Computed values

CaRu6P4 (space group P-6m2), selenium substitutional on phosphorus (9-fold site), sublattice concentration 1/12 | OFR2 | density of states within about 0.4 eV of the Fermi level 0.552 states/eV per atom
Be17Ta2 (space group R-3m), neutral missing beryllium atom (12-fold site), 38-atom supercell | HISS | density of states within about 0.4 eV of the Fermi level 0.151 states/eV per atom
Ag3Cu2InSn2 (space group Pm), cadmium substitutional on silver (next to 2 Ag, 4 Cu, 2 In and 3 Sn), sublattice concentration 1/12 | PBEsol | density of states within about 0.4 eV of the Fermi level 0.316 states/eV per atom
MgSc4Ag5 (space group P4/mmm) | r2SCAN+D3(BJ) | density of states within about 0.4 eV of the Fermi level 0.747 states/eV per atom
PtPd9Ag2 (space group P4/mmm) | r2SCAN | density of states within about 0.4 eV of the Fermi level 1.263 states/eV per atom
Zr4Pt2NiPd (space group Pm) | LAK | density of states within about 0.4 eV of the Fermi level 0.725 states/eV per atom
Ba2Ga3Al (space group Fmmm), potassium substitutional on barium (next to 4 Al and 8 Ga), sublattice concentration 1/8 | r2SCAN | density of states within about 0.4 eV of the Fermi level 0.541 states/eV per atom
La2Pd5Pt7Sb2 (space group Fmm2) | PBEsol | density of states within about 0.4 eV of the Fermi level 0.357 states/eV per atom | energy of mixing from LaPd6Sb and LaPt6Sb in the P4/mmm structure -17.16 meV/atom
V5Al2C3 (space group R-3m), neutral native carbon interstitial, 40-atom supercell | r2SCAN | density of states within about 0.4 eV of the Fermi level 0.511 states/eV per atom
TiNb4WC4 (space group P-1), Hf substituting for Ti, 1 in 4 | r2SCAN | density of states within about 0.4 eV of the Fermi level 0.390 states/eV per atom
ZrPdGe (space group P2_1/m), neutral palladium on the zirconium site (next to 5 Ge, 6 Pd and 4 Zr), 36-atom supercell | r2SCAN | density of states within about 0.4 eV of the Fermi level 0.361 states/eV per atom
Mn2CoGa (space group F-43m), titanium substitutional on cobalt, 25% Ti-doped | LAK (remark: doubtful) | density of states within about 0.4 eV of the Fermi level 0.636 states/eV per atom | spin polarisation near the Fermi level -42.32 % | net spin moment of the cell 29.36 μB | largest spin moment on one atom 3.607 μB